Calculations on tetragonal LaIr₂GeP in P4/nmm with DFT-r2SCAN yield an average net Bader charge per La atom of 1.60 e, an average net Bader charge per Ir atom of -0.82 e, an average net Bader charge per Ge atom of 0.26 e and an average net Bader charge per P atom of -0.23 e. Calculations on monoclinic Sc₆SbP₃S₂ in C2/m with DFT-r2SCAN yield an average net Bader charge per Sc atom of 1.67 e, an average net Bader charge per Sb atom of -1.50 e, an average net Bader charge per P atom of -1.85 e and an average net Bader charge per S atom of -1.49 e. With r2SCAN+rVV10, we obtain for monoclinic LaAcTh₂Sb₄ in P2/m an average net Bader charge per La atom of 1.54 e, an average net Bader charge per Ac atom of 1.68 e, an average net Bader charge per Th atom of 1.78 e and an average net Bader charge per Sb atom of -1.69 e. With DFT-r2SCAN, we obtain for cubic Li₄InF₇ in F4̄3m an average net Bader charge per Li atom of 0.91 e, an average net Bader charge per In atom of 2.21 e and an average net Bader charge per F atom of -0.84 e. Calculations on tetragonal KBa₂LaF₈ in I4̄m2 with DFT-r2SCAN yield an average net Bader charge per K atom of 0.89 e, an average net Bader charge per Ba atom of 1.72 e, an average net Bader charge per La atom of 2.37 e and an average net Bader charge per F atom of -0.84 e. With r2SCAN+rVV10, we obtain for tetragonal BaCuSb₂ in P4/nmm an average net Bader charge per Ba atom of 1.26 e, an average net Bader charge per Cu atom of -0.06 e and an average net Bader charge per Sb atom of -0.60 e. Calculations on orthorhombic Cs₂CdP₂O₇ in Pnma with DFT-r2SCAN yield an average net Bader charge per Cs atom of 0.90 e, an average net Bader charge per Cd atom of 1.42 e, an average net Bader charge per P atom of 3.85 e and an average net Bader charge per O atom of -1.56 e. With DFT-r2SCAN, we obtain for orthorhombic Ba₃Ag₈Zn₃ in Immm an average net Bader charge per Ba atom of 1.24 e, an average net Bader charge per Ag atom of -0.47 e and an average net Bader charge per Zn atom of 0.00 e. With DFT-r2SCAN, we obtain for hexagonal Sc₆NiSi₂ in P6̄2m an average net Bader charge per Sc atom of 1.32 e, an average net Bader charge per Ni atom of -3.03 e and an average net Bader charge per Si atom of -2.43 e. With DFT-r2SCAN, we obtain for hexagonal Pt₂Ge₃ in P6₃/mmc an average net Bader charge per Pt atom of -0.87 e and an average net Bader charge per Ge atom of 0.58 e. With DFT-r2SCAN, we obtain for triclinic BaLa₇Mg₅Nb₃O₂₄ in P1 an average net Bader charge per Ba atom of 1.56 e, an average net Bader charge per La atom of 2.14 e, an average net Bader charge per Mg atom of 1.75 e, an average net Bader charge per Nb atom of 2.83 e and an average net Bader charge per O atom of -1.41 e. With r2SCAN+rVV10, we obtain for rhombohedral Rb₅Pa₃Te₈ in R3̄m an average net Bader charge per Rb atom of 0.77 e, an average net Bader charge per Pa atom of 1.89 e and an average net Bader charge per Te atom of -1.19 e. With DFT-r2SCAN, we obtain for Fe3Cu in Cmmm an average net Bader charge per Fe atom of 0.07 e and an average net Bader charge per Cu atom of -0.21 e. With r2SCAN+U+rVV10, we obtain for trigonal CoMn₂O₆ in P3̄1m an average net Bader charge per Co atom of 1.68 e, an average net Bader charge per Mn atom of 2.00 e and an average net Bader charge per O atom of -0.94 e. With DFT-r2SCAN, we obtain for triclinic AgScW₂O₈ in P1 an average net Bader charge per Ag atom of 0.78 e, an average net Bader charge per Sc atom of 2.18 e, an average net Bader charge per W atom of 3.06 e and an average net Bader charge per O atom of -1.13 e. With r2SCAN+rVV10, we obtain for monoclinic NH₄ReCl₆ in C2/c an average net Bader charge per N atom of -1.13 e, an average net Bader charge per H atom of 0.49 e, an average net Bader charge per Re atom of 1.98 e and an average net Bader charge per Cl atom of -0.47 e.